DFT results

| formula | space group | system | theory | remark | result | lab value |
|---|---|---|---|---|---|---|
| TlNaNiF4 | I4mm, tetragonal | - | vdW-DF-cx | doubtful: it includes the strain energy of another functional's geometry | heat of formation -2.0 eV per atom | - |
| SnTiC2 | R-3m | -3.6% biaxial strain in the (0001) plane | DFT (PBEsol) | - | lattice strain Δd/d0 of the (0001) planes 2.318 % | - |
| MgSn5O6 | Cm, monoclinic | +2.4% [010] uniaxial strain | CHGNet 0.3.0 (machine-learned potential) | - | strain energy per atom 3.048 meV/atom; uniaxial stress (tension positive) 2.034 GPa | - |
| NaZnHBr2 | Pmmm, orthorhombic | at 10 GPa | DFT (PBEsol) | - | V/N 16 Å³/atom | - |
| SrHfCu2Sb4 | P4mm, tetragonal | at 2 GPa | rSCAN | - | density of electronic states g(E) within roughly 0.2 eV on either side of the Fermi level 0.346 states/eV per atom | - |
| ZrO2 | P42/nmc | +1.5% uniaxial strain along [110], other dimensions held | DFT-LDA | - | calculated Eg (direct) 3.893 eV | ZrO2 (tetragonal, P42/nmc): smallest direct gap 5.87 eV (film, nanostructure, 5 nm layers in Al2O3 nanolaminate, Al2O3 absorption subtracted, optical transmission and reflection) |
| BaPbZr2O6 | P4/mmm, tetragonal | -3% [110] uniaxial strain | DFT (PBE) | - | direction-averaged hole mass mh (harmonic mean) 1.538 m_0 | - |
| SnGeSi2O8 | P3m1 | - | revTPSS | doubtful | direction-averaged hole mass mh (harmonic mean) 2.370 m_0 | - |
| PbS | P6_3/mmc, hexagonal | - | DFT (PBEsol) | - | θD from elastic constants 210.1 K | PbS (rock salt, Fm-3m): Debye temperature 229 K (300 K) |
| tetragonal perovskite KNbO3 | - | -2.25% [110] uniaxial strain | r2SCAN meta-GGA | - | mean transverse strain ε_trans 0.890 % | - |
| ZnB4Sn | Pmmm, orthorhombic | at 4 GPa | r2SCAN meta-GGA | - | density of electronic states g(E) within roughly 0.2 eV on either side of the Fermi level 0.183 states/eV per atom | - |
| CsSnClIBr | P4/mmm | -1.2% uniaxial strain along [100] | DFT (PBE) | - | calculated Eg (direct) 0.361 eV | - |
| BaFe2SnO6 | P4/mmm, tetragonal | - | rigid-ion Morse (force field) | - | V/N 12 Å³/atom | - |
| ZnHfP2 | R3m, rhombohedral | - | DFT (PBE) | - | bulk modulus K 63 GPa | - |
| MgTe3 | P-42_1m, tetragonal | - | DFT (PBEsol) | - | mass density 5.158 g/cc; ⟨dNN⟩ 2.857 angstrom; a-axis lattice constant 7.773 angstrom; lattice constant c 4.339 angstrom; mean distance between the magnesium site and the 14 closest atoms 3.943 angstrom | - |
| FeCoPtNi | Pmmm | - | PW91 | - | Fermi-level density of states 0.647 states/eV per atom; average Fermi velocity 3.997 10⁵ m/s; electron spin polarization in an energy window around EF -23.20 %; maximum spin magnetic moment on a single atom 2.838 Bohr magnetons | - |
| NbW3Mo2 | Amm2, orthorhombic | +1.5% [010] uniaxial strain | r2SCAN meta-GGA | - | longest Mo bond length in the first coordination shell 2.788 angstrom; mean transverse strain ε_trans -0.423 % | - |
| CoAl | R-3m | spins alternating (10-11) planes | DFT (PBE) | - | net magnetic moment μ 0.0 μB/atom | - |
| NbPbS2 | P6_3/mmc, hexagonal | - | r2SCAN meta-GGA | - | heat of formation -1.1 eV per atom | - |
| Li2GaPTe | P4/mmm, tetragonal | - | DFT (PBEsol) | - | V/N 20 Å³/atom | - |
| Sb2Se2Te | - | sheet, +1.5% biaxial strain in its plane | DFT (PBE) | - | lowest zone-center optical phonon frequency (negative if imaginary) 42.23 cm⁻¹ | - |
| Bi2Te2Se | - | 2D form, under an in-plane biaxial strain of +1.5% | DFT (PBEsol) | - | direction-averaged hole mass mh (harmonic mean) 0.568 m_0 | - |
| ordered Bi2S1.5Te1.5 | - | 2D form | revPBE+D3(BJ) | - | E_vac − E_VBM 5.7 eV | - |
| BaBiNiO4 | Pnma, orthorhombic | - | PBE+U | - | heat of formation -1.8 eV per atom | - |
| SrZn2PAs | P3m1, trigonal | - | DFT (PBEsol) | - | lowest zone-center optical phonon frequency (negative if imaginary) 74.11 cm⁻¹ | - |
| ReSeTe | - | 2D form | DFT (PBEsol) | - | ⟨dNN⟩ 2.559 angstrom; distance between the outermost atomic planes 3.193 angstrom; a-axis lattice constant 3.518 angstrom; mean distance between the rhenium site and the 6 closest atoms 2.585 angstrom | - |
| tetragonal SrZrO3 | I4/mcm, tetragonal | -1.6% [001] uniaxial strain | MACE-MPA-0 (machine-learned potential) | - | strain energy per atom 3.441 meV/atom; uniaxial stress (tension positive) -4.866 GPa | - |
| YScGaN3 | Cmmm, orthorhombic | - | DFT (PBEsol) | - | heat of formation -1.2 eV per atom | - |
| LuCrO3 | R-3c, rhombohedral | - | PBE+U | - | net magnetic moment μ 0.0 μB/atom | - |
| WCr3O12 | Pm, monoclinic | - | rVV10 | - | V/N 12 Å³/atom | - |
| Ga4PAsSb2 | Pm | +1.2% uniaxial strain along [100] | DFT (PBE) | - | longest P bond length in the first coordination shell 2.474 angstrom; mean transverse strain ε_trans -0.351 % | - |
| La2PbSnO6 | R-3 | +2% biaxial strain in the (0001) plane, other dimensions held | DFT-LDA | - | strain energy per atom 11.88 meV/atom; average in-plane normal stress (+ tensile, − compressive) 5.969 GPa | - |